Simulation summary

Ca3SeO6 (space group R-3) / DFT-r2SCAN (remark: without LO-TO splitting) / highest-frequency Γ mode without LO–TO splitting: 738 cm⁻¹
ordered Hg0.6Zn0.4S0.2Te0.8 (space group No. 8) / DFT-PBEsol / minimum optical phonon frequency ω_min at the Γ point (imaginary modes negative): 19.30 cm⁻¹
ScIr2Ga (space group No. 225) / DFT-HSE06 / average volume per atom: 14.9 A^3/atom
NaSrRhF6 (space group No. 149) / DFT-PBEsol / GH: 20.93 GPa / isotropic Young's modulus in the Voigt–Reuss–Hill (VRH) scheme: 56.03 GPa / elastic modulus C11: 82.22 GPa / elastic modulus C12: 47.70 GPa / elastic modulus C13: 48.75 GPa
BaAl2O4 (space group No. 40), +1% biaxial strain in the (001) plane / SCAN+rVV10 / elastic strain energy: 1.639 meV atom⁻¹ / mean biaxial stress (tension positive): 1.945 GPa
CdScAu2Si2 (space group No. 187) / DFT (LDA) / near-Fermi-level density of states (DOS, window half-width ≈ 0.2 eV): 0.312 states/eV per atom
Al2Ga2SbAs3 (space group Pmm2), -0.75% biaxial strain in the (001) plane / DFT-PBEsol / minimum optical phonon frequency ω_min at the Γ point (imaginary modes negative): 52.57 cm⁻¹
Y3ScS4 (space group Pm-3m) / mBEEF / average volume per atom: 20.5 A^3/atom
MoSSe (space group No. 31) / r²SCAN+rVV10 / average volume per atom: 19.8 A^3/atom
LiAlS2 (space group P-4m2) / DFT-HSE06 / computed band-gap energy: 4.33 eV
Cd4Zn3S5Te2 (space group R3m), -1% biaxial strain in the (0001) plane / WC / computed band-gap energy: 0.00 eV
Sc2CH2 (space group No. 164), +1% biaxial strain in the (0001) plane, other dimensions held / DFT-PBEsol / minimum optical phonon frequency ω_min at the Γ point (imaginary modes negative): 215.2 cm⁻¹